Calculated properties

crystal	symmetry	system	theory	remark	result
Co4PdNi	Amm2	-	EAM (force field)	-	lowest ω_opt(Γ) (< 0 if imaginary) 84.54 cm^-1
Sr3SeTe2	Immm	(001) surface, 6.9 Å film	HSE06	-	theoretical band gap Eg 1.73 eV
Pd4Gd2Si3Ge	Amm2	-	PBEsol	-	mixing enthalpy with respect to I4/mmm GdPd2Si2 and I4/mmm GdPd2Ge2 -0.920 meV atom⁻¹; Poisson's ratio (Hill) 0.326; longitudinal acoustic velocity (polycrystalline average) 4.881 km s⁻¹; S-wave velocity of the polycrystalline material 2.481 km s⁻¹; ΘD (elastic) 321.4 K
Ba-Ca-Sr-Cd compound BaCa3Sr4Cd8	R3m	-	SOGGA11	doubtful	N(E) within ~0.4 eV of EF 0.789 states/eV per atom
Y-Pd-Cu-Zn compound Y4PdCu2Zn	R-3m	(11-20) surface plane, 7.3 Å thick film	r2SCAN	-	γ_surf 1.19 J m⁻²
rubidium gold oxide (Rb7Au5O2)	Immm	neutral oxygen-site vacancy (VO), 28-atom supercell, elemental reference states	SevenNet-l3i5 (machine-learned potential)	doubtful: a label or description may not fit the structure that was computed	E_form 2.93 eV
palladium chromium oxide (PdCrO4)	I41md	-	r2SCAN	-	unit-cell parameter a 6.317 Å; lattice parameter c 6.012 Å; mass density 6.159 g/cm3; ⟨dNN⟩ 1.911 Å; minimum distance between any two atoms 1.900 Å
GaAl3S4I4	Cm	-	rev-vdW-DF2	doubtful: it includes the strain energy of another functional's geometry	mixing enthalpy with respect to Pmn21 GaSI and Pmn21 AlSI 0.784 meV atom⁻¹